| crystal | symmetry | theory | remark | ratio of bulk modulus to shear modulus | longitudinal speed of sound [km s⁻¹] | sound velocity vT (shear mode) [km s⁻¹] | mean sound velocity vm [km s⁻¹] | θD [K] | amorphous limit of the lattice thermal conductivity [W/m·K] |
|---|---|---|---|---|---|---|---|---|---|
| NbV3W | C2/m | r²SCAN | metallic, and in good metals electrons carry most of the heat | 4.43 | 4.77 | 1.99 | 2.25 | 272 | 0.81 |